| Crystal | Symmetry | Case | Functional | Remark | Result |
|---|---|---|---|---|---|
| bixbyite indium(III) oxide | - | (Mo(In)–Oᵢ) defect complex, charge 0, spin 1/2, on the In site with 6 O at a mean 2.19 Å, about C1 symmetry, nucleus: In with 6 O at 2.13 to 2.31 Å, 3.31 Å from the atom with the most spin | PBEsol on HSE06 geometries | - | quadrupole coupling eQVzz/h of ¹¹⁵In 181 MHz; net spin on the atom (in its Voronoi cell) 0.010 electrons |
| InGaZnO4 | P2/m | Zn on Ga's site next to a vacancy of O, Ga and Zn ordered in rows, charge 0, spin 1/2, on the O site with 2 Ga and 2 Zn at a mean 1.99 Å, about Cs symmetry, nucleus: In with 6 O at 2.15 to 2.23 Å, 3.56 Å from the atom with the most spin, mean of 2 alike | hybrid DFT (HSE06) | this charge is never the stable one | quadrupole coupling eQVzz/h of ¹¹⁵In 185 MHz; field-gradient asymmetry η 0.53; net spin on the atom (in its Voronoi cell) 0.003 electrons; net s spin on the atom (in its PAW sphere) 0.003 electrons; net p spin on the atom (in its PAW sphere) 0.001 electrons |